First-principles data

formula; space group; system; theory; remark; surface energy [J/m2]
Pd5Au2O8(0 2 3); No. 12; -; DFT (r2SCAN); -; 1.14
TaNb6Al; Pmm2; (110) surface; DFT (r2SCAN); -; 2.51
Sc2ZrNb2Sn2H8(1 0 3); No. 123; -; DFT (r2SCAN); -; 1.04
Bi6ThO12(1 -1 0); No. 1; -; DFT (r2SCAN); -; 0.39
ordered Hg0.5Cd0.5Te(1 1 1); No. 198; -; DFT (r2SCAN); -; 0.18
Nb3W(1 1 4); No. 67; -; DFT (r2SCAN); -; 2.50
CdZnSb3As; P21/c; (100) surface; DFT (r2SCAN); -; 0.29
ordered Hg1.5Cd0.5GaSCl3(-1 1 1); No. 2; -; DFT (r2SCAN); -; 0.19
CoAsTe(1 1 0); No. 198; treated as non-magnetic; r²SCAN+rVV10; -; 1.41
ordered Sn0.25Ge0.75B3(0 1 0); No. 44; -; DFT (r2SCAN); -; 1.59
Rb2BaPb2UO9(02-21); No. 164; -; DFT (r2SCAN); may be polar; 0.89
Ti3O(11-23); No. 167; -; DFT (r2SCAN); -; 2.07